Computed values

[DFT (r2SCAN)] a-Al13.2Y12.4Si12O62.4 (remark: a learned potential made the glass): static dielectric constant ε0 = 9.99
[DFT (r2SCAN)] amorphous Si59Al41 oxynitride with 29% N (remark: a learned potential made the glass): static dielectric constant ε0 = 6.97
[DFT (r2SCAN)] a-Hf18.9Al10.5Si5.6O64.9 (remark: a learned potential made the glass): static dielectric constant ε0 = 12.5
[DFT (r2SCAN)] a-GeAsSe (atomic ratio Ge:As:Se = 23:19:58) (remark: a learned potential made the glass): static dielectric constant ε0 = 12.3
[DFT (r2SCAN)] a-Hf18Si9.3Sr3.8Zr3.5O65.4 (remark: a learned potential made the glass): static dielectric constant ε0 = 12.9
[DFT (r2SCAN)] a-GeSiSe (atomic ratio Ge:Si:Se = 22:45:33) (remark: a learned potential made the glass): static dielectric constant ε0 = 13.1
[DFT (r2SCAN)] a-Ge25.4Zn11.9O62.7 (remark: a learned potential made the glass): static dielectric constant ε0 = 8.69
[DFT (r2SCAN)] amorphous Hf38Al29Zr25Lu8 oxide (remark: a learned potential made the glass): static dielectric constant ε0 = 18.0
[DFT (r2SCAN)] a-Hf25.7Al10.7Zr1.9O42.6N19.1 (remark: a learned potential made the glass): static dielectric constant ε0 = 17.8
[DFT (r2SCAN)] a-In25.8Al5.9W5.2O63.1 (remark: a learned potential made the glass): static dielectric constant ε0 = 15.8
[DFT (r2SCAN)] a-Hf17.4Nb12.3La1.9O68.4 (remark: a learned potential made the glass): static dielectric constant ε0 = 21.4
[DFT (r2SCAN)] amorphous Ge39Se40Te21 (remark: a learned potential made the glass): static dielectric constant ε0 = 14.9